| Compound | Space group | Theory | Electron effective mass [m0] |
|---|---|---|---|
| I$_{2}$NbSSe | P$\bar{1}$, No. 2 | optB88-vdW | 1.21 |